## HfTaSnSe6 (P3m1), Al substituting for Sn, 1 in 4
SevenNet-l3i5 (machine-learned potential) results
remark: doubtful: it includes the strain energy of another functional's geometry
substitution energy: -1.08 eV

## CdBr2 (P6_3mc, no. 186), 2D form, number of layers: 2
vdW-DF-cx results
electron affinity: 4.27 eV

## Pt5Se3S (P1)
DFT-PBEsol results
formation energy: -0.34 eV per atom

## MgHgS2 (Pmc21), (110) surface, 10.6 Å film
DFT-PBEsol results
surface energy: 0.38 J/m²

## Pb6CdSnS8 (P2/m, no. 10), neutral S vacancy (V_S) (next to 1 Cd and 5 Pb), 32-atom supercell
DFT-HSE06 results
calculated widest gap near the Fermi level: 0.403 eV
calculated gap between filled and empty levels: 0.403 eV

## TaSn2S2Se4 (P3m1), neutral Se vacancy (site 2 of 4), 36-atom cell
HSE06+D3(BJ) results
density of states within about 0.4 eV of the Fermi level: 0.198 states/eV per atom

## Na4UO5 (I4/m, no. 87), vanadium-for-U substitution, 1 out of 4
DFT-HSE06 results
remark: doubtful: it includes the strain energy of another functional's geometry
substitution energy: 6.97 eV

## ScPdGa4 (P2_1/m, no. 11), Cd-for-Ga substitution (Cd_Ga) (10-fold site), 1 out of 16
OFR2 results
density of states within about 0.4 eV of the Fermi level: 0.318 states/eV per atom

## Sc2ZrPd3 (P4/mmm), (110) surface, 9.1 Å film
EV93 results
work function: 3.15 eV

## Cd3SeTe2 (P2, no. 3), neutral Se-on-Te antisite defect (Se_Te) (site 1 of 3), 24-atom supercell
M06-HF results
calculated widest gap near the Fermi level: 6.080 eV
calculated gap between filled and empty levels: 6.080 eV

## CsLaSnF6 (P321, no. 150)
DFT-r2SCAN results
formation energy: -3.47 eV per atom

## YNiZnSi2 (I-4m2, no. 119)
MACE-MPA-0 (machine-learned potential) results
lowest optical phonon at the zone centre (negative if imaginary): 87.18 cm⁻¹